Relaxed structures from a DFT study of B substituting for Si at the coincidence interface of C54 TiSi2(001) with N-terminated TiN(111)

They can include metastable forms and reference structures, such as a clean host or a free molecule. Learned potentials proposed many of the starting structures, and made any amorphous part.

A periodic cell (BN76Si79Ti97), relaxed in r2SCAN with the first 59 atoms held:
253
Lattice="11.873 4.1324 0 2.3153 12.3972 0 0.3063 0.0938 21.0042" pbc="T T T"
Ti 1.578 0.713 17.341
Ti 7.681 5.336 17.333
Ti 9.275 7.725 17.336
Ti 6.421 7.929 17.324
Ti 3.5 8.15 17.324
Ti 5.175 10.5 17.3
Ti 6.746 12.921 17.267
Ti 6.043 2.951 17.36
Ti 3.167 3.127 17.389
Ti 10.599 5.1 17.385
Ti 4.798 5.538 17.368
Ti 1.856 5.755 17.435
Ti 12.162 7.48 17.368
Ti 10.864 10.109 17.398
Ti 7.993 10.312 17.367
Ti 2.295 10.737 17.427
Ti 12.488 12.507 17.434
Ti 9.603 12.75 17.401
Ti 11.27 15.127 17.386
N 4.554 2.164 18.408
N 10.671 6.753 18.432
N 7.794 7.007 18.414
N 2.052 7.411 18.446
N 1.678 2.338 18.463
N 6.182 4.607 18.523
N 6.521 9.55 18.486
N 5.36 12.186 18.52
N 9.073 4.479 18.644
N 9.327 9.389 18.632
N 3.772 9.729 18.599
N 10.901 11.841 18.568
N 8.017 12.063 18.587
N 9.78 14.42 18.577
N 14.333 16.489 18.624
N 12.162 9.112 18.674
N 12.675 14.261 18.685
N 3.288 4.793 19.037
N 4.884 7.175 19.005
Ti 4.228 11.303 19.947
Si 6.691 12.444 19.869
Si 4.202 8.616 19.964
Ti 9.151 11.1 19.983
Si 9.044 5.598 20.117
Ti 6.818 7.095 20.14
Ti 11.35 15.359 20.13
Si 1.913 1.937 20.195
Ti 4.386 2.995 20.168
Si 6.701 4.378 20.225
Si 4.327 5.831 20.167
Ti 11.506 7.205 20.189
Si 9.211 8.439 20.199
Si 6.61 9.917 20.213
Si 9.079 14.273 20.209
Si 11.72 4.642 20.271
Ti 1.909 7.104 20.342
Si 11.635 9.757 20.302
Si 11.436 12.152 20.262
Si 13.279 13.705 20.264
Si 2.072 4.324 20.4
Ti 2.782 9.038 1.194
Ti 7.577 9.033 1.246
Si 7.55 11.796 1.215
Ti 5.232 13.226 1.167
Ti 9.971 4.916 1.291
Ti 5.219 4.955 1.298
Si 5.186 7.674 1.284
Si 5.196 10.555 1.259
Si 2.745 11.752 1.268
Ti 9.926 13.17 1.271
Si 0.546 2.235 1.414
Si 5.267 2.218 1.396
Si 7.541 3.513 1.376
Si 2.876 3.552 1.395
Si 2.915 6.295 1.359
Si 7.674 6.319 1.361
Si 9.933 7.624 1.391
Si 9.971 10.405 1.353
Si 12.333 14.642 1.351
Ti 12.387 9.063 1.465
Si 12.265 11.739 1.516
Ti 0.49 0.766 3.449
Si 2.898 2.165 3.448
Si 5.25 6.34 3.449
Si 7.612 7.639 3.441
Si 2.794 7.666 3.43
Ti 5.211 9.076 3.354
Si 2.873 10.445 3.41
Si 7.625 10.457 3.351
Si 5.145 11.834 3.359
Si 5.153 3.522 3.507
Si 9.905 3.53 3.504
Ti 2.838 4.932 3.501
Ti 7.588 4.916 3.518
Si 10.019 6.312 3.487
Si 12.319 7.622 3.539
Ti 10.005 9.029 3.511
Si 9.957 11.763 3.485
Ti 7.555 13.174 3.46
Ti 12.329 13.21 3.529
Si 9.959 14.58 3.502
Si 12.402 10.466 3.597
Si 6.419 8.338 5.465
Si 4.035 9.769 5.468
Si 8.732 9.775 5.515
Ti 6.411 11.165 5.47
Si 4.075 12.506 5.539
Si 3.944 1.451 5.614
Si 11.103 5.418 5.563
Si 6.277 5.543 5.641
Ti 4.032 7.005 5.604
Si 1.86 8.514 5.594
Si 8.807 12.517 5.597
Ti 13.519 15.214 5.629
Ti 1.62 2.788 5.652
Ti 6.363 2.84 5.706
Si 4.018 4.248 5.655
Si 8.794 4.225 5.657
Si 1.634 5.442 5.677
Ti 8.807 6.954 5.663
Si 11.231 8.425 5.676
Ti 11.149 11.046 5.744
Si 11.088 13.821 5.695
Si 6.157 9.69 7.429
Si 11.016 6.8 7.505
Si 13.274 11.284 7.523
Si 8.312 8.551 7.562
Ti 3.989 11.159 7.646
Si 11.225 4.125 7.749
Ti 6.297 7.044 7.694
Ti 8.746 11.032 7.712
Si 4.591 2.908 7.759
Si 2.14 4.05 7.807
Si 11.039 12.505 7.824
Si 8.815 13.741 7.817
Ti 11.086 15.241 7.837
Si 2.297 1.469 7.924
Si 6.568 4.428 7.88
Si 8.699 5.539 7.877
Si 6.389 12.09 7.898
Si 13.411 14.012 7.923
Si 3.771 6.897 8.148
Si 11.339 9.69 8.077
B 4.64 8.826 8.411
Si 9.505 9.282 9.511
Si 8.069 7.08 9.552
Si 3.343 9.746 9.555
Ti 1.901 5.812 9.84
Ti 10.489 5.13 9.947
Ti 12.122 7.609 9.906
Si 5.781 8.254 9.921
Si 7.425 10.876 9.858
Si 3.9 12.289 9.919
Ti 6.088 2.934 9.999
Ti 3.182 3.082 9.966
Ti 4.946 5.549 9.975
Ti 12.52 12.603 9.967
Ti 9.672 12.668 9.993
Si 11.314 15.161 10.276
N 6.589 9.585 10.846
N 12.022 4.215 11.014
N 3.332 4.857 11.009
N 4.578 2.227 11.12
N 1.671 2.492 11.124
N 10.716 6.766 11.097
N 5.014 7.239 11.143
N 1.987 7.445 11.097
N 12.32 9.165 11.125
N 8.107 11.932 11.113
N 9.12 4.305 11.201
N 6.22 4.591 11.165
N 9.424 9.385 11.236
N 11.025 11.826 11.158
N 5.142 12.219 11.173
N 12.546 14.219 11.207
N 9.829 14.405 11.157
N 7.849 6.99 11.254
N 3.598 9.8 11.263
Ti 3.072 1.512 12.298
Ti 12.142 5.868 12.338
Ti 9.263 6.045 12.337
Ti 3.359 6.523 12.273
Ti 10.839 8.417 12.319
Ti 12.342 10.814 12.3
Ti 6.566 11.327 12.339
Ti 8.201 13.667 12.323
Ti 7.533 3.697 12.407
Ti 4.662 3.926 12.394
Ti 1.873 4.147 12.35
Ti 6.343 6.226 12.388
Ti 7.936 8.666 12.376
Ti 4.986 8.884 12.424
Ti 2.103 9.053 12.354
Ti 9.556 11.049 12.378
Ti 3.715 11.486 12.423
Ti 11.096 13.435 12.488
Ti 12.831 15.813 12.454
N 1.57 0.773 13.629
N 6.053 2.939 13.615
N 3.174 3.163 13.623
N 10.605 5.112 13.612
N 7.715 5.322 13.634
N 4.785 5.562 13.612
N 1.911 5.786 13.614
N 12.201 7.523 13.607
N 9.309 7.717 13.605
N 6.413 7.933 13.599
N 3.509 8.141 13.609
N 10.903 10.101 13.637
N 8.006 10.329 13.582
N 5.134 10.541 13.607
N 12.501 12.486 13.645
N 9.606 12.72 13.638
N 6.736 12.949 13.595
N 2.261 10.726 13.663
N 11.277 15.119 13.672
Ti 4.557 2.23 14.842
Ti 7.774 6.985 14.845
Ti 4.917 7.193 14.841
Ti 8.143 11.968 14.83
Ti 5.241 12.194 14.827
Ti 1.675 2.444 14.872
Ti 11.929 4.163 14.915
Ti 9.079 4.382 14.88
Ti 6.178 4.595 14.917
Ti 3.305 4.831 14.892
Ti 10.674 6.768 14.869
Ti 2.028 7.408 14.913
Ti 12.286 9.171 14.879
Ti 9.402 9.391 14.861
Ti 6.518 9.591 14.856
Ti 3.634 9.828 14.865
Ti 11.018 11.777 14.936
Ti 12.655 14.166 14.917
Ti 9.767 14.39 14.886
N 3.059 1.492 16.077
N 7.574 3.651 16.122
N 4.665 3.882 16.126
N 1.798 4.103 16.133
N 12.07 5.825 16.114
N 9.187 6.048 16.119
N 6.273 6.254 16.114
N 3.401 6.47 16.147
N 10.788 8.459 16.11
N 7.893 8.655 16.082
N 5.021 8.846 16.075
N 9.499 11.059 16.146
N 6.641 11.255 16.051
N 3.769 11.464 16.126
N 8.257 13.673 16.081
N 2.135 9.078 16.153
N 12.396 10.83 16.166
N 11.13 13.452 16.157
N 12.773 15.824 16.157

A periodic cell (BN76Si79Ti97), relaxed in r2SCAN with the first 59 atoms held:
253
Lattice="11.873 4.1324 0 2.3153 12.3972 0 0.3063 0.0938 21.0042" pbc="T T T"
Ti 1.578 0.713 17.341
Ti 7.681 5.336 17.333
Ti 9.275 7.725 17.336
Ti 6.421 7.929 17.324
Ti 3.5 8.15 17.324
Ti 5.175 10.5 17.3
Ti 6.746 12.921 17.267
Ti 6.043 2.951 17.36
Ti 3.167 3.127 17.389
Ti 10.599 5.1 17.385
Ti 4.798 5.538 17.368
Ti 1.856 5.755 17.435
Ti 12.162 7.48 17.368
Ti 10.864 10.109 17.398
Ti 7.993 10.312 17.367
Ti 2.295 10.737 17.427
Ti 12.488 12.507 17.434
Ti 9.603 12.75 17.401
Ti 11.27 15.127 17.386
N 4.554 2.164 18.408
N 10.671 6.753 18.432
N 7.794 7.007 18.414
N 2.052 7.411 18.446
N 1.678 2.338 18.463
N 6.182 4.607 18.523
N 6.521 9.55 18.486
N 5.36 12.186 18.52
N 9.073 4.479 18.644
N 9.327 9.389 18.632
N 3.772 9.729 18.599
N 10.901 11.841 18.568
N 8.017 12.063 18.587
N 9.78 14.42 18.577
N 14.333 16.489 18.624
N 12.162 9.112 18.674
N 12.675 14.261 18.685
N 3.288 4.793 19.037
N 4.884 7.175 19.005
Ti 4.228 11.303 19.947
Si 6.691 12.444 19.869
Si 4.202 8.616 19.964
Ti 9.151 11.1 19.983
Si 9.044 5.598 20.117
Ti 6.818 7.095 20.14
Ti 11.35 15.359 20.13
Si 1.913 1.937 20.195
Ti 4.386 2.995 20.168
Si 6.701 4.378 20.225
Si 4.327 5.831 20.167
Ti 11.506 7.205 20.189
Si 9.211 8.439 20.199
Si 6.61 9.917 20.213
Si 9.079 14.273 20.209
Si 11.72 4.642 20.271
Ti 1.909 7.104 20.342
Si 11.635 9.757 20.302
Si 11.436 12.152 20.262
Si 13.279 13.705 20.264
Si 2.072 4.324 20.4
Ti 7.59 9.049 1.23
Ti 2.793 9.05 1.201
Si 7.562 11.801 1.198
Ti 5.242 13.234 1.176
Ti 9.979 4.932 1.288
Ti 5.23 4.973 1.297
Si 5.192 7.693 1.293
Si 9.984 10.428 1.348
Si 5.201 10.563 1.261
Si 2.75 11.761 1.279
Ti 9.938 13.189 1.266
Si 0.555 2.249 1.414
Si 5.272 2.24 1.386
Si 7.557 3.526 1.372
Si 2.886 3.577 1.399
Si 2.925 6.318 1.373
Si 7.686 6.337 1.358
Si 9.946 7.634 1.386
Si 12.349 14.653 1.356
Ti 12.397 9.078 1.464
Si 12.281 11.756 1.527
Si 7.66 10.463 3.341
Si 2.914 2.174 3.43
Si 5.282 6.359 3.447
Si 7.651 7.679 3.434
Ti 5.217 9.106 3.37
Si 2.885 10.463 3.427
Si 5.168 11.84 3.372
Ti 7.583 13.178 3.416
Ti 0.51 0.786 3.451
Si 5.205 3.533 3.495
Si 9.921 3.556 3.503
Ti 2.873 4.941 3.521
Ti 7.61 4.934 3.507
Si 10.018 6.331 3.492
Si 12.353 7.644 3.537
Si 2.806 7.69 3.453
Ti 10.037 9.047 3.496
Si 9.977 11.8 3.484
Ti 12.34 13.226 3.548
Si 9.969 14.601 3.499
Si 12.437 10.479 3.607
Si 6.402 8.302 5.398
Si 4.026 1.489 5.543
Si 4.016 9.751 5.543
Si 8.843 9.855 5.473
Ti 6.445 11.099 5.468
Si 4.096 12.535 5.543
Ti 1.664 2.816 5.642
Si 11.118 5.446 5.553
Si 6.346 5.615 5.638
Ti 4.091 7.064 5.607
Si 8.78 12.557 5.594
Ti 13.519 15.232 5.622
Ti 6.393 2.913 5.724
Si 4.104 4.273 5.652
Si 8.827 4.29 5.655
Si 1.729 5.549 5.714
Ti 8.824 7.055 5.672
Si 11.264 8.449 5.666
Si 1.82 8.47 5.668
Si 11.08 13.87 5.697
Ti 11.176 11.082 5.763
B 7.604 9.07 6.784
Si 11.122 6.837 7.497
Ti 4.002 11.198 7.628
Si 6.456 12.499 7.555
Si 11.23 4.163 7.724
Ti 6.488 7.138 7.687
Ti 8.707 11.047 7.702
Si 13.006 11.345 7.691
Si 3.618 6.011 7.806
Si 10.907 12.575 7.823
Si 8.63 13.799 7.834
Ti 11.084 15.295 7.827
Si 4.57 3.533 7.944
Si 1.934 3.916 7.879
Si 6.714 4.557 7.916
Si 8.808 5.692 7.871
Si 4.338 8.534 7.852
Si 6.258 10.053 7.854
Si 13.392 14.036 7.905
Si 2.207 1.404 7.991
Si 11.174 9.596 7.98
Si 9.42 9.181 9.512
Si 3.287 9.753 9.534
Si 8.206 7.182 9.568
Ti 10.485 5.119 9.948
Ti 4.942 5.519 9.935
Ti 1.859 5.804 9.859
Ti 12.126 7.569 9.947
Si 5.84 8.165 9.861
Si 7.502 10.723 9.894
Si 3.9 12.294 9.921
Ti 6.086 2.942 10.003
Ti 3.161 3.049 10.001
Ti 12.49 12.605 9.972
Ti 9.6 12.678 9.994
Si 11.3 15.17 10.269
N 6.559 9.529 10.884
N 12.022 4.209 11.009
N 3.318 4.847 11.008
N 4.572 2.215 11.12
N 10.704 6.752 11.116
N 5.003 7.235 11.104
N 1.971 7.436 11.086
N 12.311 9.159 11.122
N 10.998 11.83 11.147
N 8.078 11.893 11.107
N 1.648 2.488 11.161
N 9.111 4.304 11.204
N 6.199 4.583 11.159
N 9.432 9.395 11.249
N 3.593 9.787 11.24
N 5.142 12.201 11.163
N 12.532 14.222 11.202
N 9.817 14.408 11.156
N 7.846 6.976 11.255
Ti 3.062 1.5 12.311
Ti 9.252 6.036 12.336
Ti 3.357 6.517 12.256
Ti 10.835 8.418 12.323
Ti 2.096 9.047 12.35
Ti 12.328 10.823 12.306
Ti 6.554 11.324 12.333
Ti 8.19 13.656 12.323
Ti 7.524 3.692 12.409
Ti 4.649 3.923 12.396
Ti 1.86 4.143 12.373
Ti 12.128 5.852 12.361
Ti 6.339 6.22 12.37
Ti 7.935 8.647 12.396
Ti 4.983 8.867 12.384
Ti 9.554 11.045 12.378
Ti 3.71 11.471 12.417
Ti 11.081 13.436 12.48
Ti 12.824 15.805 12.453
N 1.565 0.762 13.632
N 6.047 2.933 13.615
N 3.169 3.156 13.629
N 10.594 5.105 13.62
N 7.706 5.319 13.634
N 4.779 5.559 13.605
N 1.905 5.788 13.614
N 12.194 7.52 13.616
N 9.306 7.709 13.612
N 6.405 7.926 13.593
N 3.506 8.137 13.596
N 10.897 10.098 13.641
N 8.002 10.322 13.585
N 5.128 10.526 13.598
N 12.494 12.484 13.642
N 9.601 12.717 13.641
N 6.731 12.938 13.598
N 2.256 10.72 13.659
N 11.269 15.116 13.67
Ti 4.554 2.225 14.841
Ti 7.766 6.978 14.847
Ti 4.912 7.191 14.833
Ti 8.14 11.962 14.833
Ti 5.237 12.188 14.825
Ti 1.673 2.44 14.878
Ti 11.927 4.156 14.915
Ti 9.074 4.377 14.879
Ti 6.171 4.593 14.917
Ti 3.302 4.83 14.893
Ti 10.669 6.766 14.872
Ti 2.027 7.404 14.909
Ti 12.285 9.17 14.886
Ti 9.4 9.39 14.867
Ti 6.51 9.586 14.854
Ti 3.631 9.821 14.859
Ti 11.016 11.775 14.935
Ti 12.652 14.161 14.911
Ti 9.764 14.387 14.887
N 3.058 1.488 16.076
N 7.57 3.651 16.122
N 4.662 3.88 16.125
N 1.797 4.102 16.134
N 12.068 5.821 16.114
N 9.184 6.046 16.119
N 6.268 6.253 16.113
N 3.4 6.47 16.145
N 10.787 8.457 16.113
N 7.89 8.652 16.081
N 5.018 8.844 16.073
N 9.497 11.058 16.147
N 6.639 11.252 16.05
N 3.767 11.46 16.125
N 8.255 13.671 16.08
N 2.133 9.076 16.151
N 12.395 10.83 16.166
N 11.128 13.452 16.157
N 12.77 15.821 16.155

A periodic cell (BN76Si79Ti97), relaxed in r2SCAN with the first 59 atoms held:
253
Lattice="11.873 4.1324 0 2.3153 12.3972 0 0.3063 0.0938 21.0042" pbc="T T T"
Ti 1.578 0.713 17.341
Ti 7.681 5.336 17.333
Ti 9.275 7.725 17.336
Ti 6.421 7.929 17.324
Ti 3.5 8.15 17.324
Ti 5.175 10.5 17.3
Ti 6.746 12.921 17.267
Ti 6.043 2.951 17.36
Ti 3.167 3.127 17.389
Ti 10.599 5.1 17.385
Ti 4.798 5.538 17.368
Ti 1.856 5.755 17.435
Ti 12.162 7.48 17.368
Ti 10.864 10.109 17.398
Ti 7.993 10.312 17.367
Ti 2.295 10.737 17.427
Ti 12.488 12.507 17.434
Ti 9.603 12.75 17.401
Ti 11.27 15.127 17.386
N 4.554 2.164 18.408
N 10.671 6.753 18.432
N 7.794 7.007 18.414
N 2.052 7.411 18.446
N 1.678 2.338 18.463
N 6.182 4.607 18.523
N 6.521 9.55 18.486
N 5.36 12.186 18.52
N 9.073 4.479 18.644
N 9.327 9.389 18.632
N 3.772 9.729 18.599
N 10.901 11.841 18.568
N 8.017 12.063 18.587
N 9.78 14.42 18.577
N 14.333 16.489 18.624
N 12.162 9.112 18.674
N 12.675 14.261 18.685
N 3.288 4.793 19.037
N 4.884 7.175 19.005
Ti 4.228 11.303 19.947
Si 6.691 12.444 19.869
Si 4.202 8.616 19.964
Ti 9.151 11.1 19.983
Si 9.044 5.598 20.117
Ti 6.818 7.095 20.14
Ti 11.35 15.359 20.13
Si 1.913 1.937 20.195
Ti 4.386 2.995 20.168
Si 6.701 4.378 20.225
Si 4.327 5.831 20.167
Ti 11.506 7.205 20.189
Si 9.211 8.439 20.199
Si 6.61 9.917 20.213
Si 9.079 14.273 20.209
Si 11.72 4.642 20.271
Ti 1.909 7.104 20.342
Si 11.635 9.757 20.302
Si 11.436 12.152 20.262
Si 13.279 13.705 20.264
Si 2.072 4.324 20.4
Ti 2.793 9.056 1.206
Si 7.557 11.807 1.232
Ti 5.242 13.246 1.179
Ti 9.977 4.943 1.294
Ti 5.228 4.986 1.309
Si 5.192 7.702 1.312
Ti 7.587 9.057 1.256
Si 5.209 10.569 1.276
Si 2.758 11.776 1.284
Ti 9.938 13.194 1.275
Si 12.346 14.677 1.342
Si 5.274 2.243 1.401
Si 0.558 2.256 1.422
Si 7.551 3.545 1.374
Si 2.883 3.584 1.406
Si 2.927 6.322 1.369
Si 7.683 6.351 1.377
Si 9.939 7.645 1.398
Si 9.976 10.424 1.351
Ti 12.394 9.082 1.462
Si 12.28 11.755 1.507
Ti 5.23 9.106 3.409
Si 2.89 10.472 3.426
Si 7.653 10.476 3.377
Si 5.156 11.86 3.375
Ti 0.492 0.8 3.472
Si 2.906 2.196 3.455
Si 5.179 3.555 3.502
Si 9.902 3.569 3.509
Ti 7.594 4.948 3.527
Ti 2.843 4.964 3.529
Si 10.01 6.343 3.505
Si 5.266 6.386 3.486
Si 2.81 7.692 3.453
Si 7.599 7.665 3.473
Ti 9.995 9.062 3.514
Si 9.964 11.788 3.492
Ti 7.56 13.204 3.47
Ti 12.318 13.247 3.491
Si 9.959 14.616 3.49
Si 12.298 7.664 3.551
Si 12.391 10.496 3.582
Si 6.465 8.41 5.54
Si 1.816 8.6 5.532
Ti 6.436 11.194 5.479
Si 3.959 1.489 5.643
Ti 1.651 2.845 5.632
Si 11.122 5.501 5.603
Si 8.769 9.742 5.614
Si 4.039 9.783 5.559
Si 4.081 12.546 5.56
Si 8.821 12.557 5.595
Ti 13.528 15.278 5.615
Ti 6.385 2.895 5.696
Si 4.041 4.279 5.673
Si 8.82 4.301 5.688
Si 1.553 5.48 5.656
Si 6.323 5.599 5.653
Ti 8.814 6.997 5.719
Ti 4.018 7.065 5.677
Si 11.207 8.473 5.685
Ti 11.178 11.108 5.739
Si 11.119 13.901 5.652
Si 1.821 7.21 7.444
Si 6.395 9.792 7.541
Si 10.937 6.862 7.587
Si 11.278 4.177 7.744
Ti 8.749 11.118 7.704
Ti 4.042 11.207 7.676
Si 4.632 2.974 7.785
Si 3.811 5.706 7.793
Ti 6.417 7.039 7.781
Si 8.492 8.479 7.781
Si 11.058 12.652 7.764
Si 8.831 13.787 7.816
Ti 11.13 15.29 7.832
Si 2.33 1.539 7.882
Si 1.701 4.004 7.882
Si 6.633 4.409 7.869
Si 4.36 8.563 7.911
Si 6.42 12.217 7.852
Si 13.443 14.036 7.858
Si 8.656 5.692 8.068
Si 11.499 10.343 8.332
Si 9.688 9.433 9.504
Si 3.237 9.74 9.566
B 7.647 6.865 9.692
Ti 1.894 5.792 9.824
Si 7.402 10.883 9.818
Si 5.888 8.167 9.898
Si 3.898 12.279 9.932
Ti 12.588 12.536 9.889
Ti 6.108 2.905 10.007
Ti 3.184 3.076 9.959
Ti 10.491 5.1 9.963
Ti 4.989 5.538 9.997
Ti 12.117 7.566 9.969
Ti 9.681 12.618 9.985
Si 11.334 15.132 10.277
N 6.569 9.573 10.785
N 12.022 4.194 11.025
N 3.347 4.835 11.02
N 4.577 2.212 11.111
N 1.67 2.477 11.132
N 10.697 6.734 11.106
N 7.827 6.966 11.09
N 5.005 7.241 11.122
N 2.008 7.416 11.094
N 12.335 9.14 11.13
N 8.101 11.921 11.099
N 9.84 14.379 11.148
N 9.119 4.281 11.199
N 6.223 4.556 11.165
N 9.42 9.373 11.207
N 11.032 11.818 11.179
N 5.143 12.21 11.176
N 12.547 14.189 11.206
N 3.605 9.79 11.262
Ti 3.072 1.5 12.296
Ti 9.242 6.035 12.309
Ti 3.368 6.511 12.258
Ti 10.827 8.404 12.322
Ti 7.934 8.63 12.312
Ti 2.097 9.04 12.345
Ti 12.341 10.803 12.3
Ti 6.571 11.311 12.329
Ti 8.198 13.651 12.323
Ti 7.537 3.678 12.405
Ti 4.672 3.91 12.397
Ti 1.875 4.136 12.361
Ti 12.136 5.854 12.357
Ti 6.34 6.208 12.386
Ti 4.978 8.867 12.398
Ti 9.543 11.027 12.373
Ti 3.719 11.468 12.426
Ti 11.096 13.417 12.474
Ti 12.829 15.804 12.459
N 1.569 0.761 13.631
N 6.057 2.922 13.616
N 3.176 3.15 13.625
N 10.595 5.104 13.607
N 7.713 5.312 13.624
N 4.789 5.553 13.609
N 1.914 5.777 13.613
N 12.197 7.514 13.607
N 9.296 7.703 13.578
N 6.415 7.925 13.578
N 3.512 8.132 13.599
N 10.903 10.09 13.631
N 8.001 10.305 13.559
N 5.135 10.526 13.6
N 12.502 12.475 13.643
N 9.607 12.703 13.633
N 6.736 12.932 13.592
N 2.26 10.714 13.662
N 11.277 15.106 13.671
Ti 4.557 2.22 14.841
Ti 7.771 6.977 14.83
Ti 4.922 7.188 14.835
Ti 9.394 9.38 14.838
Ti 6.521 9.582 14.841
Ti 8.143 11.957 14.828
Ti 5.241 12.188 14.825
Ti 1.672 2.435 14.876
Ti 11.928 4.152 14.915
Ti 9.075 4.376 14.875
Ti 6.179 4.587 14.911
Ti 3.308 4.825 14.892
Ti 10.662 6.758 14.856
Ti 2.033 7.398 14.91
Ti 12.285 9.16 14.88
Ti 3.635 9.82 14.864
Ti 11.019 11.766 14.932
Ti 12.656 14.157 14.916
Ti 9.767 14.381 14.886
N 6.641 11.247 16.047
N 3.058 1.488 16.076
N 7.574 3.646 16.123
N 4.666 3.877 16.124
N 1.798 4.101 16.132
N 12.064 5.822 16.11
N 9.184 6.046 16.115
N 6.274 6.25 16.109
N 3.404 6.468 16.146
N 10.785 8.454 16.105
N 7.892 8.648 16.074
N 5.024 8.842 16.071
N 9.499 11.05 16.14
N 3.769 11.462 16.124
N 8.257 13.665 16.078
N 2.136 9.072 16.152
N 12.397 10.825 16.164
N 11.129 13.446 16.157
N 12.769 15.82 16.154
